[DD-r2SCANH] Sn2BO3Br [P321]: computed bandgap = 3.89 eV